DFT results

Task: estimate the r2SCAN result for MgNa₂GeO₄ (space group Pc, no. 7) (at a temperature of 600 K).
Answer: cubic-to-harmonic force ratio in percent at classical thermal displacements 25, four-phonon scattering as a percentage of all scattering of heat-carrying phonons 14 and coherences' conductivity κC as a percentage of total lattice thermal conductivity 19

Q: What does HSE06 with spin–orbit coupling give for electrons in Zn2TeSe (space group P-4m2)?
A: The max. power factor/τ (T = 300 K) is 1.5 ×10¹⁰ W/(m K² s), the max. power factor/τ (T = 600 K) is 4.3 ×10¹⁰ W/(m K² s) and the max. power factor/τ (T = 900 K) is 11 ×10¹⁰ W/(m K² s).

Q: What does r2SCAN with spin–orbit coupling give for hole-type charge carriers in ZnMgO₂ (space group I4̄2d, no. 122)?
A: The max. power factor/τ (T = 300 K) is 24 ×10¹⁰ W/(m K² s), the max. power factor/τ (T = 600 K) is 50 ×10¹⁰ W/(m K² s) and the max. power factor/τ (T = 900 K) is 61 ×10¹⁰ W/(m K² s).

Q: What does r2SCAN give for K₃TbP₂O₈ (space group P2₁/m, no. 11)?
A: The centroid of the K-projected phonon DOS is 142 1/cm, the centroid of the Tb-projected phonon DOS is 132 1/cm, the centroid of the P-projected phonon DOS is 644 1/cm and the centroid of the O-projected phonon DOS is 481 1/cm.

Q: What does r2SCAN+rVV10 give for In₂TeS₄ (space group I4/m, no. 87) (at a temperature of 600 K)?
A: The κL is 2.0 W m⁻¹ K⁻¹, the isotope-pure lattice thermal conductivity (LTC) is 2.0 W m⁻¹ K⁻¹, the lattice thermal conductivity including grain-boundary scattering (100 nm grains) is 1.5 W m⁻¹ K⁻¹, the phononic thermal diffusivity is 1.2 mm²/s, the volumetric heat capacity at constant volume is 1.59 MJ/(m³ K) and the Cv-weighted anharmonic phonon linewidth as % of frequency is 6.6.

Q: What does r2SCAN give for SnCd₂GeP₄ (space group I4̄, no. 82)?
A: The square root of the per-axis mean-square displacement (MSD) of Cd at 298 K is 0.115 Å, the square root of the per-axis mean-square displacement (MSD) of Sn at 298 K is 0.092 Å, the square root of the per-axis mean-square displacement (MSD) of Ge at 298 K is 0.088 Å and the square root of the per-axis mean-square displacement (MSD) of P at 298 K is 0.094 Å.

Q: What does HSE06 with spin–orbit coupling give for hole-type charge carriers in ScI₃ (scandium iodide) (space group R3̄, no. 148)?
A: The Seebeck coefficient at 300 K and a carrier concentration of 1e+18 cm⁻³ is 536 μV K⁻¹, the Seebeck coefficient at 300 K and a carrier concentration of 1e+19 cm⁻³ is 340 μV K⁻¹, the Seebeck coefficient at 300 K and a carrier concentration of 1e+20 cm⁻³ is 159 μV K⁻¹ and the Seebeck coefficient at 300 K and a carrier concentration of 1e+21 cm⁻³ is 41 μV K⁻¹.

Q: What does r2SCAN give for SrAl₂P₂O₈F₂ (space group P2₁2₁2₁, no. 19) (remark: signs depend on the cell's orientation)?
A: The second harmonic generation (SHG) coefficient d14 is -0.05 pm/V.

Task: estimate the r2SCAN result for Er₂(C₂O₄)(HPO₃)₂·4H₂O (space group P1̄, no. 2).
Answer: isochoric specific heat capacity (298 K) 0.622 J/g·K

Task: estimate the r2SCAN with spin–orbit coupling result for electrons in Li5TaO5 (space group C2/c).
Answer: Seebeck coefficient at 600 K and a carrier concentration of 1e+18 cm⁻³ -551 μV K⁻¹, Seebeck coefficient at 600 K and a carrier concentration of 1e+19 cm⁻³ -354 μV K⁻¹, Seebeck coefficient at 600 K and a carrier concentration of 1e+20 cm⁻³ -170 μV K⁻¹ and Seebeck coefficient at 600 K and a carrier concentration of 1e+21 cm⁻³ -48 μV K⁻¹

Task: estimate the r2SCAN with spin–orbit coupling result for n-type conduction in MgSiF₆ (magnesium hexafluorosilicate) (space group R3̄, no. 148).
Answer: max. power factor/τ (T = 300 K) 3.2 ×10¹⁰ W/(m K² s), max. power factor/τ (T = 600 K) 8.8 ×10¹⁰ W/(m K² s) and max. power factor/τ (T = 900 K) 16 ×10¹⁰ W/(m K² s)

Task: estimate the r2SCAN+rVV10 result for NaLaSe2 (space group R-3m) (at 300 K).
Answer: κ-weighted median phonon group velocity for transport along the least conductive direction 0.94 km/s and median relaxation time of heat-carrying phonons along the lowest-κ direction 11 ps